DFT results

At the TASK level, H interstitial near the amorphous Al2O3/amorphous In3GaZn2O8 interface (2.8 Å into the amorphous In3GaZn2O8 from interface 1, bonded to 1 O at charge +1, bonded to 1 In + 1 Zn at charge -1) (remark: one site in one model; a metastable level in HSE06; the glass itself may hold the carrier; the same calculation in HSE06 missed its lab check) shows a Fermi level above the amorphous In3GaZn2O8 VBM at which charge states 0 and -1 have equal formation energy of 0.35 eV.
According to r²SCAN, O interstitial near the amorphous HfO2/amorphous In3GaZn2O8 interface (0.9 Å into the amorphous HfO2 from interface 1, bonded to 2 Hf + 1 O at charge +1, bonded to 1 Hf + 1 In + 1 Zn at charge -2) (remark: one site in one model; a metastable level in HSE06; the same calculation in HSE06 missed its lab check) has a Fermi level above the amorphous In3GaZn2O8 VBM at which charge states 0 and -1 have equal formation energy of 0.81 eV and a Fermi level above the amorphous In3GaZn2O8 VBM at which charge states -1 and -2 have equal formation energy of 0.45 eV.